tetragonal Sc4ZrPd5 (P4/mmm), Mg atom occupying a Sc lattice site (Mg_{Sc}) (site 2 of 2), 12.5% Mg doping / r²SCAN / DOS near E_F (about ±0.4 eV): 0.704 states/eV per atom
CeMnSi (P4/nmm) / HSE06 / DOS near E_F (about ±0.4 eV): 0.751 states/eV per atom
Y4ZnC2Bi (P-6m2), (11-20) surface, 3.6 Å film / r²SCAN / average nearest-neighbor distance: 2.476 Å / film thickness t from the outermost nuclear positions: 2.071 Å / shortest interatomic distance d_min: 2.257 Å
hexagonal LaRh2Zn3 (P6/mmm), neutral La antisite on the Rh site (La_{Rh}), 36-atom host supercell / HSEsol / DOS near E_F (about ±0.4 eV): 0.419 states/eV per atom
tetragonal Y4Ga2N (I4/mmm) / PBEsol / bulk modulus: 78 GPa
Ba2Ti6O13 (C2/m), Y substituting for Ba, 1 in 4 / r²SCAN / DOS near E_F (about ±0.4 eV): 0.318 states/eV per atom
orthorhombic Hg2ZnS3 (Cmc21), (100) face, 12.1 Å slab / PBEsol+SOC / ionization energy: 5.72 eV
tetragonal Y3RuNi2 (P4/mmm), (110) face, 9.4 Å slab / r²SCAN / E_vac − E_F: 3.44 eV